DFT results

ZrNi2Pt (P4/mmm, #123) by r2SCAN → interband ε2 (3 eV) 30, interband ε2 (5 eV) 8.4
CrHfVO6 (P4_2nm, #102) by r2SCAN+U → density 6.53 g/cm³
Ca2Au4ZnSi3 (P-4m2, #115) by r2SCAN → computed band gap 0.00 eV
Li4BaB2N4 (P-1) by r2SCAN → r2SCAN gap without the coupling 3.63 eV
Sc2ZnSn (P4/mmm) by r2SCAN → colour CIELAB (L*) 72, colour CIELAB (a*) 0.00, colour CIELAB (b*) -4, colour CIELAB (C*) 4
cesium hexafluororhenate(IV) (Cs2ReF6) (Fm-3m, #225) by HSE06 → computed band gap 4.15 eV
BiRuO4 (Cmcm) by r2SCAN → electron effective mass 2.10 electron masses
ScTa2C2 (C2/c, #15) by r2SCAN → permittivity at 633 nm (ε1) -0.34, permittivity at 633 nm (ε2) 17